Simulation summary

PBEsol run on molybdenum iridium oxide (Mo2IrO6) (P-3m1) (remark: not the ground state) finished: density of states within about 0.2 eV of the Fermi level = 0.337 states/eV per atom, spin polarisation near the Fermi level = -48.69 %, shear modulus (Hill average) = 98.26 GPa, Young's modulus (Hill average) = 265.0 GPa, elastic constant C11 = 411.4 GPa, elastic constant C12 = 243.8 GPa
r2SCAN run on Al3Y3AgCuZn (P-6) finished: density = 5.358 g/cm³, mean distance to the nearest neighbour = 2.761 Å, lattice constant a = 7.131 Å, lattice constant c = 4.113 Å, mean distance from the Al site to its 12 nearest neighbours = 3.015 Å
MACE-MPA-0 (machine-learned potential) run on LiAs3O8 (C2/m) (remark: without LO-TO splitting) finished: highest zone-center phonon frequency = 917 cm⁻¹
PBE0-1/3 run on lutetium(III) fluoride (Pmmn) finished: calculated smallest direct gap = 10.47 eV